Computed values

Mg<sub>2</sub>Lu<sub>2</sub>Zr intermetallic (I4/mmm) was studied in r2SCAN, where its calculated bandgap energy equals 0.0 eV.
Measurements on unstrained HfSe3 (type B, P21/m) find a highest zone-centre phonon of 296 cm⁻¹ (Ag diatomic stretching mode, Raman scattering). Within r²SCAN+D3(BJ), hafnium triselenide (P2<sub>1</sub>/m) (+1.5% uniaxial strain along [010]) (remark: without LO-TO splitting) is found to have an ω<sub>max</sub>(Γ) of 294 1/cm.
Within AM05, Mg4CuGa (I422) is found to have a ΔE<sub>f</sub> of -0.1 eV atom⁻¹.
zinc nitride (ZnN) (F-43m) was studied in r2SCAN, where its V/N equals 12 Å^3/atom.
Within PBEsol, strontium silver zinc silicide (SrAgZn<sub>2</sub>Si<sub>2</sub>) (P-3m1) is found to have a min. optical phonon freq. at Γ (imag. as negative) of 75.79 1/cm.
Within DD-RSH-CAM, sodium lithium antimonide (Na<sub>2</sub>LiSb) (F-43m) is found to have a calculated bandgap energy of 1.2 eV.
potassium silver carbide (KAgC<sub>2</sub>) (P4/mmm) was studied in PBEsol, where its ΔE<sub>f</sub> equals 0.4 eV atom⁻¹.
In<sub>4</sub>NAs<sub>3</sub> (Amm2) (-1.5% biaxial strain in the (001) plane) was studied in MACE-MPA-0 (machine-learned potential), where its total energy per atom referenced to zero strain equals 2.112 meV atom⁻¹ and its mean in-plane normal stress in the tension-positive convention equals -0.890 GPa.